Simulation summary

Within vdW-DF2, PdSe2 (space group P-3m1, trigonal) (at the lattice parameters of PdTe2) is found to have a mean density of states in a window of roughly ±0.2 eV centred on EF of 0.621 states/eV per atom and a ⟨vF⟩ of 2.811 10⁵ m/s. BaCuGe (space group P6_3/mmc, hexagonal) was studied in r²SCAN, where its mean density of states in a window of roughly ±0.2 eV centred on EF equals 0.685 states/eV per atom, its intraband plasma frequency ωp (isotropic average) equals 4.375 eV, its intraband plasma energy for polarisation parallel to the basal plane equals 5.169 eV, its c-axis Drude plasma frequency equals 1.995 eV, its product of resistivity and electron mean free path, averaged over directions equals 15.02 10⁻¹⁶ Ω m² and its resistivity–mean free path product in the basal plane equals 11.39 10⁻¹⁶ Ω m².